First-principles data

Zr5Ge3 (P63/mcm), Sn substituting for Ge, 16.7% Sn | r2SCAN meta-GGA | DOS near E$_{F}$ (about ±0.4 eV) 0.483 states/eV per atom
HfNi$_{2}$Si$_{2}$ (I4/mmm, no. 139) | DFT-LDA | DOS near E$_{F}$ (about ±0.4 eV) 0.528 states/eV per atom
TiPtSe$_{4}$ (P$\bar{3}$m1, no. 164) | GFN1-xTB (tight binding) | DOS near E$_{F}$ (about ±0.4 eV) 0.710 states/eV per atom
MgCd (Pmma), Al substituting for Cd, 1 in 16 | DFT (PBE) (remark: doubtful) | DOS near E$_{F}$ (about ±0.4 eV) 0.305 states/eV per atom
TiMoS$_{3}$Se (P3m1, no. 156), neutral interstitial H atom, 24-atom host supercell | GFN1-xTB (tight binding) (remark: doubtful: it relaxed to a cell whose proportions differ from the given one's by over 8%) | DOS near E$_{F}$ (about ±0.4 eV) 0.307 states/eV per atom
body-centered tetragonal In | DFT-LDA | DOS near E$_{F}$ (about ±0.4 eV) 0.409 states/eV per atom
B8 AlAs, neutral Al vacancy, 72-atom host supercell | revPBE+D3(BJ) (remark: doubtful) | DOS near E$_{F}$ (about ±0.4 eV) 0.281 states/eV per atom
Hf$_{2}$ZrNb$_{2}$S$_{10}$ (P1, no. 1) | r2SCAN+D3(BJ) | DOS near E$_{F}$ (about ±0.4 eV) 0.297 states/eV per atom